Task: estimate the PBEsol on HSE06 geometries result for Sn on In's site with added H (charge +2; 7.1 Å into the amorphous In3GaZn2O8 from the interface; nearest its centre are O at 1.1 Å, H at 1.5 Å and Sn at 1.5 Å) in a stack of amorphous Al2O3 film on amorphous In3GaZn2O8 (remark: atoms' shifts narrowly missed their lab check; one small model of the interface).
Answer: change in initial-state In 3d binding energy caused by the defect at one atom 3.5 Å from its centre 0.51 eV, change in initial-state O 1s binding energy caused by the defect at one atom 3.6 Å from its centre 0.61 eV, change in initial-state Zn 2p binding energy caused by the defect at one atom 3.9 Å from its centre 0.60 eV, change in initial-state In 3d binding energy caused by the defect at one atom 4.0 Å from its centre 0.71 eV and change in initial-state O 1s binding energy caused by the defect at one atom 4.7 Å from its centre 0.68 eV

Task: estimate the PBEsol on HSE06 geometries result for Sn on In's site with added H (charge +2; 4.4 Å into the amorphous In3GaZn2O8 from the interface; nearest its centre are H at 1.4 Å, Sn at 1.4 Å and O at 1.5 Å) in a stack of amorphous HfO2 on amorphous In3GaZn2O8 (remark: atoms' shifts narrowly missed their lab check; one small model of the interface).
Answer: change in initial-state In 3d binding energy caused by the defect at one atom 3.9 Å from its centre 0.62 eV, change in initial-state In 3d binding energy caused by the defect at one atom 4.0 Å from its centre 0.31 eV, change in initial-state O 1s binding energy caused by the defect at one atom 4.3 Å from its centre 0.38 eV, change in initial-state Ga 2p binding energy caused by the defect at one atom 4.3 Å from its centre 0.32 eV and change in initial-state O 1s binding energy caused by the defect at one atom 4.4 Å from its centre 0.37 eV